Compound	Space group	Theory	Remark	Formation energy referenced to the Pm-3n phases of Cr<sub>3</sub>Si and Cr<sub>3</sub>Sn [meV atom⁻¹]
ordered Cr<sub>3</sub>Sn<sub>0.25</sub>Si<sub>0.75</sub>	Fm-3, #202	LDA	doubtful: it includes the strain energy of another functional's geometry	8.511